Calculated properties

Calculations on tetragonal RbF2 [I4/mmm] with r2SCAN shifted to the HSE06 gap yield an ordinary refractive index at 589 nm of 1.37 and a refractive index along the c axis at 589 nm of 1.79.
With r2SCAN+rVV10 shifted to the HSE06 gap, we obtain for triclinic C10H9NO3S [P-1] a principal refractive index at 589 nm (32° from a) of 1.58, a refractive index at 589 nm nearly normal to the ab plane of 1.86 and a refractive index at 589 nm in a direction 9° from the b axis of 1.93.
Calculations on triclinic Rb2B4O5(OH)4·H2O [P-1] with r2SCAN shifted to the HSE06 gap yield a principal refractive index at 589 nm (51° from a) of 1.50, a refractive index at 589 nm at 30° to the c axis of 1.51 and a principal refractive index at 589 nm (45° from a) of 1.54.
Calculations on SmHoY2N4 [P2/m] with r2SCAN shifted to the HSE06 gap yield a principal refractive index at 589 nm (34° from a) of 2.90, a refractive index at 589 nm at 53° to the c axis of 2.92 and a refractive index along the b axis at 589 nm of 2.92.
Calculations on rhombohedral SnLa3K3S8 [R-3m] with r2SCAN+rVV10 shifted to the HSE06 gap yield an ordinary refractive index at 589 nm of 2.41 and a refractive index along the c axis at 589 nm of 2.20.
Calculations on Ag5ZnF8 [I-4] with r2SCAN shifted to the HSE06 gap yield an ordinary refractive index at 589 nm of 3.88 and a refractive index along the c axis at 589 nm of 1.87.
Calculations on C15H13F2NO4 [P-1] with r2SCAN+rVV10 shifted to the HSE06 gap yield a refractive index at 589 nm in a direction 23° from the b axis of 1.57, a principal refractive index at 589 nm (31° from a) of 1.85 and a refractive index at 589 nm nearly normal to the ab plane of 2.07.
With r2SCAN shifted to the HSE06 gap, we obtain for orthorhombic CuYCaSe2S [Cmcm] an index of refraction along a at a wavelength of 589 nm of 2.83, a refractive index along the b axis at 589 nm of 2.79 and a refractive index along the c axis at 589 nm of 2.79.
With r2SCAN+rVV10 shifted to the HSE06 gap, we obtain for orthorhombic ThLiRbSe3 [Cmcm] an index of refraction along a at a wavelength of 589 nm of 2.52, a refractive index along the b axis at 589 nm of 2.29 and a refractive index along the c axis at 589 nm of 2.45.
Calculations on monoclinic PdAg2F4 [P21/c] with r2SCAN shifted to the HSE06 gap yield a principal refractive index at 589 nm (9° from a) of 1.90, a refractive index along the b axis at 589 nm of 1.98 and a refractive index at 589 nm nearly normal to the ab plane of 2.06.
Calculations on triclinic C3H9ClN4O7 [P-1] with r2SCAN+rVV10 shifted to the HSE06 gap yield a principal refractive index at 589 nm (21° from a) of 1.70, a refractive index at 589 nm at 43° to the c axis of 1.71 and a refractive index at 589 nm in a direction 48° from the b axis of 1.73.
Calculations on tetragonal AlGaAg2O4 [I-4] with r2SCAN shifted to the HSE06 gap yield an ordinary refractive index at 589 nm of 2.04 and a refractive index along the c axis at 589 nm of 2.03.
Calculations on orthorhombic C2H2Cl2Cu2N3 [Pnna] with r2SCAN+rVV10 shifted to the HSE06 gap yield an index of refraction along a at a wavelength of 589 nm of 1.89, a refractive index along the b axis at 589 nm of 2.01 and a refractive index along the c axis at 589 nm of 1.40.
Calculations on monoclinic GdKGeS4 [P21] with r2SCAN+rVV10 shifted to the HSE06 gap yield a refractive index at 589 nm nearly normal to the ab plane of 2.24, a refractive index along the b axis at 589 nm of 2.31 and a principal refractive index at 589 nm (4° from a) of 2.37.
With r2SCAN+rVV10 shifted to the HSE06 gap, we obtain for C14H23NO2 [P-1] a refractive index at 589 nm at 53° to the c axis of 1.63, a refractive index at 589 nm at 39° to the c axis of 1.66 and a refractive index at 589 nm in a direction 33° from the b axis of 1.71.
Calculations on CsCuScBr6 [P1] with r2SCAN+rVV10 shifted to the HSE06 gap yield a refractive index at 589 nm at 6° to the c axis of 2.17, a principal refractive index at 589 nm (35° from a) of 2.50 and a refractive index at 589 nm in a direction 18° from the b axis of 2.84.
Calculations on Fe2O(PO4) [Pnma] with r2SCAN+U shifted to the HSE06 gap yield an index of refraction along a at a wavelength of 589 nm of 2.41, a refractive index along the b axis at 589 nm of 2.19 and a refractive index along the c axis at 589 nm of 1.97.
Calculations on monoclinic MgMn2Fe2P4O16 [Pm] with r2SCAN+U shifted to the HSE06 gap yield an index of refraction along a at a wavelength of 589 nm of 1.83, a refractive index along the b axis at 589 nm of 1.98 and a refractive index along the c axis at 589 nm of 1.99.
With r2SCAN shifted to the HSE06 gap, we obtain for monoclinic PbKRbO3 [C2/c] an index of refraction for 589 nm light polarized perpendicular to the bc-plane of 1.84, a refractive index along the c axis at 589 nm of 1.93 and a refractive index along the b axis at 589 nm of 1.99.
With r2SCAN shifted to the HSE06 gap, we obtain for orthorhombic CsH3 [Cmcm] an index of refraction along a at a wavelength of 589 nm of 1.76, a refractive index along the b axis at 589 nm of 1.66 and a refractive index along the c axis at 589 nm of 1.63.
With r2SCAN+U shifted to the HSE06 gap, we obtain for hexagonal tungsten bronze FeF3 an index of refraction along a at a wavelength of 589 nm of 1.53, a refractive index along the b axis at 589 nm of 1.52 and a refractive index along the c axis at 589 nm of 1.54. As measured, FeF3 (R-3c) has a refractive index of 1.541 (at 589 nm, in the basal plane) and a refractive index of 1.552 (at 589 nm, along c).
Calculations on triclinic WCuO4 [P-1] with r2SCAN shifted to the HSE06 gap yield a refractive index at 589 nm at 35° to the c axis of 2.12, a refractive index at 589 nm in a direction 27° from the b axis of 2.39 and a principal refractive index at 589 nm (38° from a) of 2.46.
Calculations on orthorhombic FeMnF4 [Pnc2] with r2SCAN+U shifted to the HSE06 gap yield an index of refraction along a at a wavelength of 589 nm of 1.55, a refractive index along the b axis at 589 nm of 1.54 and a refractive index along the c axis at 589 nm of 1.54.
Calculations on orthorhombic Y(CO3)(OH) [P212121] with r2SCAN shifted to the HSE06 gap yield an index of refraction along a at a wavelength of 589 nm of 1.77, a refractive index along the b axis at 589 nm of 1.71 and a refractive index along the c axis at 589 nm of 1.76.